| Compound | Space group | Functional | Remark | Bulk over shear modulus | Longitudinal sound speed [km/s] | Transverse sound speed [km/s] | Mean sound speed [km/s] | Debye temperature [K] | Minimum lattice thermal conductivity [W/(m K)] |
|---|---|---|---|---|---|---|---|---|---|
| Ce₂MnN₃ | Immm | r2SCAN | metallic, and in good metals electrons carry most of the heat | 1.52 | 6.27 | 3.71 | 4.11 | 511 | 1.3 |
| Rb₂CoAgH₆ | P3̄m1 | r2SCAN | - | 1.98 | 3.29 | 1.81 | 2.01 | 242 | 0.63 |
| Co₃Sn₂S₂ | R3̄m | r2SCAN | metallic, and in good metals electrons carry most of the heat | 1.78 | 5.18 | 2.94 | 3.26 | 390 | 0.99 |
| NASICON-type cesium zirconium phosphate | - | r2SCAN | - | 2.14 | 7.06 | 3.79 | 4.23 | 511 | 1.3 |
| FeNiRhPd | Pmmm | r2SCAN | metallic, and in good metals electrons carry most of the heat | 2.34 | 5.59 | 2.92 | 3.27 | 413 | 1.1 |
| SrSnV₂O₈ | P3̄m1 | r2SCAN | - | 2.84 | 5.44 | 2.67 | 2.99 | 359 | 0.97 |
| RhPd₈ | I4/mmm | r2SCAN | metallic, and in good metals electrons carry most of the heat | 2.74 | 4.89 | 2.42 | 2.72 | 329 | 0.89 |
| ScIrPtIn | I4̄m2 | r2SCAN | metallic, and in good metals electrons carry most of the heat | 2.13 | 4.64 | 2.49 | 2.78 | 323 | 0.81 |
| TiNbMoRh | P4mm | r2SCAN | metallic, and in good metals electrons carry most of the heat | 3.23 | 5.76 | 2.70 | 3.04 | 361 | 0.99 |
| LuBe13 | Fm-3c | r2SCAN | metallic, and in good metals electrons carry most of the heat | 0.87 | 8.80 | 5.93 | 6.48 | 920 | 2.6 |
| Ba2Ir2In3Sn | Cm | r2SCAN | metallic, and in good metals electrons carry most of the heat | 1.90 | 3.26 | 1.81 | 2.02 | 202 | 0.43 |
| ZrFeAs₂ | P4/nmm | r2SCAN | metallic, and in good metals electrons carry most of the heat | 2.23 | 5.22 | 2.77 | 3.09 | 359 | 0.91 |
| Y₂Ir₉B₆ | P6/mmm | r2SCAN | metallic, and in good metals electrons carry most of the heat | 1.86 | 5.62 | 3.15 | 3.50 | 435 | 1.2 |
| Y₂CoNiZn | Imm2 | r2SCAN | metallic, and in good metals electrons carry most of the heat | 2.53 | 4.53 | 2.30 | 2.58 | 291 | 0.73 |
| LaTiRh₂Al | I4̄m2 | r2SCAN | metallic, and in good metals electrons carry most of the heat | 11.5 | 4.24 | 1.18 | 1.35 | 150 | 0.51 |
| AlNb₃(PO₄)₆ | R3 | r2SCAN | - | 1.95 | 7.00 | 3.86 | 4.30 | 534 | 1.4 |
| Pd₄Zn₂InSn | P4/mmm | r2SCAN | metallic, and in good metals electrons carry most of the heat | 5.07 | 4.22 | 1.67 | 1.89 | 224 | 0.67 |
| Fe₂Ir₃ | R3̄m | r2SCAN | metallic, and in good metals electrons carry most of the heat | 1.94 | 5.24 | 2.89 | 3.22 | 403 | 1.1 |
| BaPd₂Zn₃ | Cmcm | r2SCAN | metallic, and in good metals electrons carry most of the heat | 3.14 | 3.77 | 1.78 | 2.01 | 220 | 0.56 |
| Mg₁₅Ag | P6̄m2 | r2SCAN | metallic, and in good metals electrons carry most of the heat | 1.74 | 5.76 | 3.29 | 3.65 | 389 | 0.88 |
| Pd₈InSb₂ | C2/m | r2SCAN | metallic, and in good metals electrons carry most of the heat | 4.16 | 4.12 | 1.76 | 1.98 | 231 | 0.65 |
| TaW₂Cr | F4̄3m | r2SCAN | metallic, and in good metals electrons carry most of the heat | 2.44 | 5.10 | 2.62 | 2.94 | 352 | 0.93 |
| indium oxyfluoride | P4₁2₁2 | r2SCAN | - | 3.20 | 5.55 | 2.61 | 2.94 | 366 | 1.0 |
| Ba2Fe3O8 | P-1 | r2SCAN+U | - | 2.42 | 5.22 | 2.70 | 3.02 | 372 | 1.0 |
| Ca2AgTaO6 | P21/m | r2SCAN | - | 2.22 | 5.54 | 2.94 | 3.28 | 417 | 1.2 |
| sulfur dichloride | P2₁2₁2₁ | r2SCAN+rVV10 | - | 1.70 | 3.01 | 1.73 | 1.92 | 195 | 0.42 |
| Pr₃RuI₃ | P2₁/m | r2SCAN+rVV10 | - | 1.68 | 2.80 | 1.61 | 1.79 | 162 | 0.31 |
| potassium gallium hydride | Pnma | r2SCAN | - | 1.81 | 3.30 | 1.86 | 2.07 | 251 | 0.65 |
| Sr₂AuZn₃Ge₄ | P4̄m2 | r2SCAN | metallic, and in good metals electrons carry most of the heat | 2.19 | 3.97 | 2.11 | 2.36 | 257 | 0.61 |
| La₃Ir₇Ge₂ | R3̄m | r2SCAN | metallic, and in good metals electrons carry most of the heat | 2.42 | 4.49 | 2.32 | 2.59 | 292 | 0.73 |
| RbHB2P2O9 | P21/c | r2SCAN | - | 1.24 | 5.16 | 3.21 | 3.54 | 459 | 1.2 |
| Sr3Ag2Sn4 | C2/m | r2SCAN | metallic, and in good metals electrons carry most of the heat | 1.89 | 3.53 | 1.97 | 2.19 | 212 | 0.44 |